Computed values

Q: What does HSE06 give for the hafnium–copper complex (Hf(Si)–Cu(i)) in low quartz (silica) (charge 0, spin 1/2, about C1 symmetry, nucleus: Cu with 2 O at 2.14 to 2.17 Å and 1 Hf at 2.61 Å, part of the defect and with the most spin) (remark: transition-metal guests' couplings missed their lab check; this charge is never the stable one; much of the isotropic part may be the PAW potential's error; the orbital term is left out, and may be large)?
A: The isotropic ⁶³Cu HFCC is 4276 MHz.